First-principles data

PBEsol + Landauer transport predicts that Ni replacing Al at an asymmetric grain boundary of CsCl-type NiAl (Σ = 75, boundary planes (3 -4 0) and (2 -11 10), misorientation angle 52.2°) (lowest arrangement found, 1.63 antisite atoms per nm²) (remark: the same calculation in r2SCAN missed its lab check on pure metals' clean boundaries; may depend on the cell's size; may not be converged) has a specific resistance of 0.709 fΩ m², a mean electron reflection probability (incident from the (3 -4 0) grain) of 42.1 %, a mean electron reflection probability (incident from the (2 -11 10) grain) of 42.5 % and a Landauer conductance per area of 0.5965 ×10¹⁵ S/m². PBEsol + Landauer transport gives the symmetric tilt grain boundary in hcp Ti with tilt axis [1-100] and grain boundary plane (11-23) (remark: the same calculation in r2SCAN missed its lab check; may depend on the cell's size; its magnetic state is unsure) a specific resistance of 4.47 fΩ m², a mean electron reflection probability of 74.8 % and a Landauer conductance per area of 0.1672 ×10¹⁵ S/m². LAK + Landauer transport predicts that the (21-31) twin boundary in WC-type TaN (remark: the same calculation in r2SCAN missed its lab check on pure metals' clean boundaries; sensitive to the cell, as the crystal has few channels) has a specific resistance of 60.5 fΩ m², a mean electron reflection probability of 62.9 % and a Landauer conductance per area of 0.01040 ×10¹⁵ S/m². LAK + Landauer transport gives the (011) twin boundary in C54 TiSi2 (with a the shortest axis and c the longest) (remark: the same calculation in r2SCAN missed its lab check on pure metals' clean boundaries) a specific resistance of 0.810 fΩ m², a mean electron reflection probability of 33.3 % and a Landauer conductance per area of 0.4108 ×10¹⁵ S/m².